Computed values

Q: What does ωB97M-V/SMD//B3LYP-D4 with no outer waters give for the uncharged aqueous species [CuI₂(H₂O)₃] (square pyramidal, doublet)?
A: The Cu IAO atomic charge is 1.10 e, the IAO charge per coordinated I (avg.) is -0.64 e, the average H2O ligand charge (IAO) is 0.06 e, the IAO charge on the most positive H is 0.434 e and the atomic spin population of copper is 0.54.